crystal	symmetry	case	method	remark	result
the reaction Rh(MeCp)(chd)* → Rh(chd)* + (MeCp)* on Rh(111) precovered with 1.3 (MeCp) per nm²	-	1.57 nm² cell, chd: 1,3-cyclohexadiene	optB88-vdW//rev-vdW-DF2	the same calculation in rev-vdW-DF2 missed its lab check on clean surfaces' barriers; any barrier to entering the layer is left out; the saddle is mainly another motion than the bond's breaking	transition-state level on the energy profile, with the gas-phase reactant as zero -0.48 eV
heavily doped GaP (F-43m) with 3.12% substitution of Ga by Tl ([Tl] = 7.7×10²⁰ cm⁻³)	-	periodic array of neutral dopants, at the undoped r2SCAN lattice, no spin-orbit coupling	TASK on r²SCAN geometries	the same calculation in HSE06 missed its lab check	calculated energy gap change due to doping, between the band edges of host character -0.062 eV
vitreous Hf2Si2O5N2	-	reaction Si-O + HBr → Si-Br + H-O of one molecule with one Si-O bond, at one 1.6 Å bond picked for a low transition state and for a low product, with the attacked Si bonded to 3 O and 1 N, and the leaving O to 1 Si and 1 Hf at an angle of 137° to the bond	PBE0-D3(BJ) on r²SCAN+rVV10 geometries	the same calculation in r2SCAN+rVV10 missed its lab check on reaction energies; a learned potential made the glass; other bonds change too; the search is unsure in glasses with a metal; the attacked bond doesn't fully break	overall reaction energy from the free gas molecule and guest-free glass to the product (negative if downhill) -0.13 eV
ordered Hf0.5Zr0.5O2	Pc, No. 7	W-vacancy pair (W_Hf–V_Hf), polar orthorhombic phase, Hf and Zr in alternate (001) planes, charge -1, spin 1/2, about C1 symmetry, nucleus: Zr with 7 O at 2.01 to 2.28 Å, 2.15 Å from the atom with the most spin	PBEsol on HSE06 geometries	this charge is never the stable one	e²qQ/h (⁹¹Zr) -14.7 MHz; spin-up minus spin-down electron count in the atom's Voronoi cell -0.009 electrons